DFT results

r2SCAN run on KHgAuSnTe4 in C2 finished: volume = 37.0 Å³/atom
r²SCAN+D4 run on LiAuSe in P4/nmm finished: net magnetic moment = 0.00 μB/atom
r2SCAN run on CaDy3Ni6P6O2 in P4mm finished: shear modulus = 57 GPa, Young's modulus = 148 GPa
r²SCAN+rVV10 run on NdP3O9 in C222_1 (remark: 4f moments left out) finished: net magnetic moment = 0.00 μB/atom